| formula | space group | method | result |
|---|---|---|---|
| Ir2NiGa | P4/mmm, No. 123 | r2SCAN | sizes of spin moments (with spin-orbit coupling, Ni) 0.88 μB |
| LaHgTc2O8 | P-3m1, No. 164 | r2SCAN+rVV10 | sizes of spin moments (with spin-orbit coupling, Tc) 0.20 μB; net spin moment (with spin-orbit coupling) 1.00 μB per formula unit |
| PaHfMoO6 | P-31c, No. 163 | r2SCAN+U | sizes of spin moments (with spin-orbit coupling, Mo) 1.86 μB |
| Cu2TaF8 | P-3m1, No. 164 | r2SCAN | sizes of spin moments (with spin-orbit coupling, Cu) 0.41 μB; net spin moment (with spin-orbit coupling) 0.99 μB per formula unit |
| VW2MoCr | P2_1/m, No. 11 | r2SCAN | sizes of spin moments (with spin-orbit coupling, V) 0.30 μB; sizes of spin moments (with spin-orbit coupling, Cr) 0.52 μB |
| NiPt2B | Pnma | r2SCAN | sizes of spin moments (with spin-orbit coupling, Ni) 0.23 μB; net spin moment (with spin-orbit coupling) 0.26 μB per formula unit |
| K3Ce2AcSe6 | C2/m | r2SCAN+rVV10 | sizes of spin moments (with spin-orbit coupling, Ce) 1.01 μB |
| Sc4FeAu3 | P4/mmm | r2SCAN | sizes of spin moments (with spin-orbit coupling, Fe) 2.38 μB; net spin moment (with spin-orbit coupling) 1.03 μB per formula unit |
| Ni2Ir | Cmcm, No. 63 | r2SCAN | sizes of spin moments (with spin-orbit coupling, Ir) 0.36 μB; net spin moment (with spin-orbit coupling) 1.85 μB per formula unit |
| MnRuSn4 | I422, No. 97 | r2SCAN | sizes of spin moments (with spin-orbit coupling, Mn) 3.55 μB; sizes of spin moments (with spin-orbit coupling, Ru) 0.37 μB |
| TlGeVCl6 | P312, No. 149 | r2SCAN+U+rVV10 | sizes of spin moments (with spin-orbit coupling, V) 1.79 μB; net spin moment (with spin-orbit coupling) 2.00 μB per formula unit |
| Tl2Zn2CrSe4 | C2/m, No. 12 | r2SCAN+rVV10 | sizes of spin moments (with spin-orbit coupling, Cr) 3.56 μB |
| Cs2Np2PuTe6 | C2/m, No. 12 | r2SCAN+rVV10 | sizes of spin moments (with spin-orbit coupling, Np) 3.53 μB; sizes of spin moments (with spin-orbit coupling, Pu) 4.59 μB; net spin moment (with spin-orbit coupling) 11.66 μB per formula unit |
| RbPu(CO3)2 | C2/c, No. 15 | r2SCAN+U | sizes of spin moments (with spin-orbit coupling, Pu) 4.31 μB |
| ZnCoTe3O8 | C2, No. 5 | r2SCAN+U | sizes of spin moments (with spin-orbit coupling, Co) 2.58 μB |
| PuGe3 | Pm-3m, No. 221 | r2SCAN | sizes of spin moments (with spin-orbit coupling, Pu) 4.58 μB |
| Tl2CdU2Se6 | C2/m, No. 12 | r2SCAN+rVV10 | sizes of spin moments (with spin-orbit coupling, U) 1.88 μB |
| PbPuV2O8 | C2/m, No. 12 | r2SCAN | sizes of spin moments (with spin-orbit coupling, Pu) 3.34 μB; net spin moment (with spin-orbit coupling) 3.84 μB per formula unit |
| Mg2Ir3Zn | P6_3/mmc, No. 194 | r2SCAN | sizes of spin moments (with spin-orbit coupling, Ir) 0.00 μB |
| KPu2S6 | Immm, No. 71 | r2SCAN | sizes of spin moments (with spin-orbit coupling, Pu) 4.22 μB; net spin moment (with spin-orbit coupling) 8.68 μB per formula unit |
| monoclinic Gd2WO6 | - | r2SCAN | sizes of spin moments (with spin-orbit coupling, Gd) 6.81 μB |
| Ti2TaPd3 | Cmmm, No. 65 | r2SCAN | sizes of spin moments (with spin-orbit coupling, Ti) 0.54 μB |
| GdTl | P4/mmm, No. 123 | r2SCAN | sizes of spin moments (with spin-orbit coupling, Gd) 7.42 μB |
| Na3Ca3OsO8 | R-3m, No. 166 | r2SCAN | sizes of spin moments (with spin-orbit coupling, Os) 0.43 μB; net spin moment (with spin-orbit coupling) 0.94 μB per formula unit |